BaYCuS3 [#63], strained +2.25% in shear between [001] and [010] | PBEsol (remark: doubtful) | static permittivity: 15
CdB2PbO6 [R-3] | r2SCAN | static permittivity: 11
RbCdClBr2 [#11] | PBEsol | static permittivity: 8
Na3H2F [#139] | r²SCAN+D4 | static permittivity: 7
ScAl2GaN4 [Pmm2], on the lattice of YAl2GaN4 | r2SCAN | static permittivity: 11
CsSiS3 [P-1], +1.5% uniaxial strain along [100] | r2SCAN | static permittivity: 8
KCaI2Br [P1], +3% biaxial strain in the (001) plane, other dimensions held | r2SCAN | static permittivity: 6
Sr2GeO4 [Ama2], -3% biaxial strain in the (010) plane, other dimensions held | PBEsol | static permittivity: 11
ordered Al3.5Ga0.5CO4 [#8] | PBEsol | static permittivity: 6
Cs2TeO3 [P321] | PBEsol | static permittivity: 9
cadmium gallate spinel | PBEsol | static permittivity: 12
Sr2AlO3H [I4mm], at 12 GPa | r2SCAN | static permittivity: 10
Rb2CdGeSe4 [I-42m] | r2SCAN | static permittivity: 8
CaTa2O6 [C2/m] | r2SCAN | static permittivity: 13 [measured: CaTa2O6 (phase not stated): static permittivity 21.2 (ceramic, microwave frequency)]
KTl2TaO4 [#8] | r2SCAN | static permittivity: 13
ZrTiN2O [#42] | PBEsol (remark: doubtful: it relaxed to a cell whose proportions differ from the given one's by over 8%) | static permittivity: 25